* rebonded SB steps on clean Si(001)-(2×1), reaction AsH3(g) → AsH2* + H* (dissociative adsorption) at two neighbouring rebonded atoms at a step's foot (bare Si and bare Si), 4.73 nm² cell: HSE06-D3(BJ)//r2SCAN+rVV10 (remark: not checked against measurements; the steps were kept buckled, though a level form with spins is lower in some methods) E<sub>ads</sub> before reaction (negative = bound) -0.59 eV
* a-SiO<sub>2</sub> with free OH at 1.4 per nm², ligand transfer O* + SOCl2 → O-SOCl* + Cl*, which hands Cl to a top Si atom (originally bonded to 4 O), 1.45 nm² cell: HSE06-D3(BJ)//r2SCAN+rVV10 (remark: not checked against measurements; one patch of a glass that a learned potential made; the site is in a strained three-membered ring; the surface is metastable, as it has a lower form) E<sub>ads</sub> before reaction (negative = bound) -0.82 eV, product energy with respect to the separated reactants -1.48 eV